DFT results

We ran HSE06 on the hydrogen–hydrogen complex (Hᵢ–Hᵢ) in rhombohedral LaAlO₃ (in its lowest form at each charge) (remark: rough, as the host's stress is far from linear; it may have changed its form; not checked against measurements) and found that its ε(+2/0) − E_VBM for the lowest-energy orientation under [100] uniaxial stress at -1% strain is 3.328 eV and its ε(+2/0) − E_VBM for the lowest-energy orientation under [100] uniaxial stress at +1% strain is 3.360 eV.